First-principles data

formula  symmetry  case  method  remark  result
trigonal Nb2N (niobium subnitride)  P-31m, #162  C diffusing interstitially, at the energy minimum C displaces one N atom and sits on its lattice site  r2SCAN+rVV10 on rescaled r2SCAN geometries  not checked against measurements; the lowest interstitial has a host atom off its site, which may take a high barrier to reach; in the undisturbed crystal it would dissolve less, bind to vacancies more strongly and perhaps move faster; reaching this path from the most stable site may cost more  classical energy barrier to three-dimensional migration (no ZPE) 3.50 eV; ZPE-corrected 3D migration barrier (ZPE from r2SCAN) 3.45 eV
cubic Al (aluminium)  Fm-3m, #225  I diffusing interstitially, at the energy minimum I displaces one Al atom and sits on its lattice site  r2SCAN+rVV10 on rescaled r2SCAN geometries  not checked against measurements; the small cell strains the interstitial, raising its energy; the small cell strains the saddle, raising its energy; a lower path may have been missed; reaching this path from the most stable site may cost more  classical energy barrier to three-dimensional migration (no ZPE) 0.97 eV; ZPE-corrected 3D migration barrier (ZPE from r2SCAN) 0.97 eV
cubic RuTi  Pm-3m, #221  N diffusing interstitially  r2SCAN meta-GGA  not checked against measurements  classical energy barrier to three-dimensional migration (no ZPE) 2.03 eV; activation barrier for 3D migration including zero-point vibrational energy 2.00 eV
orthorhombic MoN (molybdenum mononitride)  Pnma, #62  P diffusing interstitially, at the energy minimum P displaces one N atom and sits on its lattice site  PBEsol on rescaled r2SCAN geometries  not checked against measurements; the small cell strains the interstitial, raising its energy; the small cell strains the saddle, raising its energy; a lower path may have been missed; reaching this path from the most stable site may cost more  classical energy barrier to three-dimensional migration (no ZPE) 4.25 eV; ZPE-corrected 3D migration barrier (ZPE from r2SCAN) 4.23 eV
VSi2  P6222  N migration by the interstitial mechanism  RPBE on rescaled r2SCAN geometries  not checked against measurements  classical energy barrier to three-dimensional migration (no ZPE) 0.92 eV; ZPE-corrected 3D migration barrier (ZPE from r2SCAN) 0.88 eV
Hf  P63/mmc  B migration by the interstitial mechanism  RPBE on rescaled r2SCAN geometries  the same calculation in r2SCAN missed its lab check on diffusivities  classical energy barrier to three-dimensional migration (no ZPE) 2.13 eV; ZPE-corrected 3D migration barrier (ZPE from r2SCAN) 2.09 eV
hexagonal MoP (molybdenum monophosphide)  P-6m2, #187  O diffusing interstitially  r2SCAN meta-GGA  not checked against measurements  classical energy barrier to three-dimensional migration (no ZPE) 2.36 eV; activation barrier for 3D migration including zero-point vibrational energy 2.34 eV
tetragonal Ru2Al3  I4/mmm, #139  P diffusing interstitially  RPBE on rescaled r2SCAN geometries  not checked against measurements  classical energy barrier to three-dimensional migration (no ZPE) 2.32 eV; ZPE-corrected 3D migration barrier (ZPE from r2SCAN) 2.30 eV